Simulation summary

A Ge-on-Sb substitution in trigonal In3P2Sb in #156 (1-in-4 replacement) was studied in r²SCANh (remark: doubtful), where its net spin magnetisation per cell equals 0.000 μ_B and its maximum local spin moment equals 0.000 μ_B.

A neutral Na-site vacancy (next to 1 Br and 5 Cl) in monoclinic Na6Cl5Br in #12 (36-atom simulation cell) was studied in PBEsol, where its net spin magnetisation per cell equals 0.994 μ_B and its maximum local spin moment equals 0.230 μ_B.

A P-on-Se substitution in trigonal InGa3SeS3 in #156 (1-in-4 replacement) was studied in PBEsol+D3(BJ) (remark: doubtful), where its net spin magnetisation per cell equals 0.410 μ_B and its maximum local spin moment equals 0.040 μ_B.

N substituting for O (site 4 of 4) in ZnSiO3 in Imm2 (1 in 18) was studied in LDA, where its net spin magnetisation per cell equals 1 μ_B and its maximum local spin moment equals 0.736 μ_B.

Within r²SCAN+D3(BJ), a neutral Si-site vacancy in orthorhombic SiO2 (silicon dioxide) in #46 (36-atom simulation cell) is found to have a net spin magnetisation per cell of 4 μ_B and a maximum local spin moment of 0.790 μ_B.

Within PBE, a Bi-on-Se substitution in a sheet of WSSe (dopant: Bi, 14.3%) is found to have a net spin magnetisation per cell of 0.980 μ_B and a maximum local spin moment of 0.249 μ_B.

Within PBE, O substituting for N (site 3 of 5) in B6N5P in Cm (1 in 15) is found to have a net spin magnetisation per cell of 0.947 μ_B and a maximum local spin moment of 0.177 μ_B.

Within PBE, a neutral Sc vacancy in ScInN2 in R-3m (32-atom cell) (remark: doubtful) is found to have a net spin magnetisation per cell of 0.242 μ_B and a maximum local spin moment of 0.051 μ_B.

A Cl-on-O substitution in tetragonal MgCr2O4 (magnesium chromite) in #141 (1-in-16 replacement) was studied in r2SCAN (remark: doubtful), where its net spin magnetisation per cell equals 0.292 μ_B and its maximum local spin moment equals 2.587 μ_B.

Within PBEsol, a S-on-N substitution (next to 1 Ge and 2 Si) in monoclinic GeSiN2O in #4 (dopant: S, 25%) is found to have a net spin magnetisation per cell of 0.982 μ_B and a maximum local spin moment of 0.140 μ_B.

An As-on-Se substitution in beta-gallium(II) selenide (1-in-16 replacement) was studied in PBE+D4 (remark: doubtful), where its net spin magnetisation per cell equals 0.212 μ_B and its maximum local spin moment equals 0.060 μ_B.

Neutral Sb on the Al site (next to 2 P and 2 Sb) in orthorhombic Al4P3Sb in #38 (32-atom simulation cell) was studied in LDA (remark: doubtful), where its net spin magnetisation per cell equals 0.000 μ_B.

Within PBE, an Au-on-Cd substitution in defect chalcopyrite CdAl2Te4 in #82 (1-in-5 replacement) (remark: doubtful) is found to have a net spin magnetisation per cell of 0.239 μ_B and a maximum local spin moment of 0.030 μ_B.

Ga substituting for Pb in tetragonal PbTiO3 in P4mm (25% Ga) was studied in PBEsol, where its net spin magnetisation per cell equals 1 μ_B.

Within PBEsol, a Ge-on-P substitution (site 8 of 8) in monoclinic In3Al5P8 in #8 (1-in-16 replacement) (remark: doubtful) is found to have a net spin magnetisation per cell of 0.333 μ_B and a maximum local spin moment of 0.052 μ_B.

A C-on-N substitution (site 4 of 8) in monoclinic Ge3Si3N8 in #6 (1-in-16 replacement) was studied in PBEsol, where its net spin magnetisation per cell equals 1 μ_B and its maximum local spin moment equals 0.242 μ_B.